First-principles data

stannite Cu₂ZnSiTe₄ [I4̄2m], under biaxial strain of +2.4% in the (001) plane, other dimensions fixed by M06-HF => theoretical band gap 5.70 eV [measured: unstrained Cu2ZnSiTe4 (stannite, I-42m): band gap 1.47 eV (300 K, direct)]
Cs₂LiCrH₆ [P3̄m1], ↑↓↑↓ spin stacking of (0001) planes by ωB97X => magnetic moment 0.00 μB/atom
V₅IrSi₂ [P4̄m2] by PET-OMat-S (machine-learned potential) => shear modulus (Hill average) 114.9 GPa, Young's modulus (Hill average) 291.3 GPa, elastic constant C11 346.4 GPa, elastic constant C12 164.1 GPa, elastic constant C13 97.93 GPa, elastic constant C33 465.9 GPa
Hf4NbC3N2 [R-3m] by SevenNet-0 (machine-learned potential) => formation energy -1.29 eV/atom